{"compound": "CaLaZr2O6", "space_group": "R32", "system": "in the CaLaTi2O6 lattice", "method": "HSE", "density of states within about 0.2 eV of the Fermi level [states/eV per atom]": 0.274}
{"compound": "Sc2GaC", "space_group": "R3m", "system": "in the Ti2GaC lattice", "method": "LDA", "density of states within about 0.2 eV of the Fermi level [states/eV per atom]": 0.595, "mean Fermi velocity [10⁵ m/s]": 3.473}
{"compound": "Sr2Zn2Al", "space_group": "Immm", "method": "HSE", "density of states within about 0.2 eV of the Fermi level [states/eV per atom]": 0.527}
{"compound": "Au3Al", "space_group": "P4/mmm", "method": "r²SCAN", "density of states within about 0.2 eV of the Fermi level [states/eV per atom]": 0.309, "Drude plasma energy (mean over directions) [eV]": 8.352, "Drude plasma energy (in the basal plane) [eV]": 8.315, "Drude plasma energy (along c) [eV]": 8.426, "resistivity times mean free path, ρλ (mean over directions) [10⁻¹⁶ Ω m²]": 8.714, "resistivity times mean free path, ρλ (in the basal plane) [10⁻¹⁶ Ω m²]": 8.768}
{"compound": "AuAg", "space_group": "P-6m2", "method": "WC", "density of states within about 0.2 eV of the Fermi level [states/eV per atom]": 0.302, "mean Fermi velocity [10⁵ m/s]": 12.35}
{"compound": "Ti2HfC", "space_group": "P6_3/mmc", "method": "GGA-PBEsol", "density of states within about 0.2 eV of the Fermi level [states/eV per atom]": 0.637, "shear modulus (Hill average) [GPa]": 69.08, "Young's modulus (Hill average) [GPa]": 177.8, "elastic constant C11 [GPa]": 275.7, "elastic constant C12 [GPa]": 111.1, "elastic constant C13 [GPa]": 67.28}
{"compound": "ZrNb2C2", "space_group": "R-3m", "method": "HSE", "density of states within about 0.2 eV of the Fermi level [states/eV per atom]": 0.203}
{"compound": "BaSrAg4Ge2Si2", "space_group": "Amm2", "system": "+3% biaxial strain in the (001) plane", "method": "r²SCAN", "density of states within about 0.2 eV of the Fermi level [states/eV per atom]": 0.343, "mean in-plane stress, positive in tension [GPa]": 2.900}